[DFT-HSE06] an As vacancy near the interface of Al2O3 on cation-terminated In0.5Ga0.5As(001), 2.0 Å into the In0.5Ga0.5As from interface 1, the upper cation-terminated (001) face of In0.5Ga0.5As against Al2O3, at a site bonded to 2 Ga + 2 In (remark: one site in one model; one charge is only metastable; includes a wider rearrangement of the stack; this method missed its lab check): Et − Ev (+1/-1), In0.5Ga0.5As = 0.63 eV, CTL (+1/-1) depth below the In0.5Ga0.5As CBM = -0.11 eV, thermodynamic transition level ε(+1/-1) relative to the valence band maximum of amorphous Al2O3 = 3.00 eV, conduction band minimum of amorphous Al2O3 minus the (+1/-1) charge transition level = 2.43 eV, Et − Ev (0/-1), In0.5Ga0.5As = 0.55 eV, CTL (0/-1) depth below the In0.5Ga0.5As CBM = -0.03 eV